DFT results

HfPt₆Cu in P4/mmm, Ni_Cu, sublattice concentration 1/4 / r2SCAN+rVV10 / ΔE_sub: 0.18 eV